Computed values

Within r²SCAN, VGeAs [I4mm] (on the lattice of NbGeAs) is found to have a ⟨d_NN⟩ of 2.649 Å and a mean V-site bond distance (CN = 10) of 2.783 Å.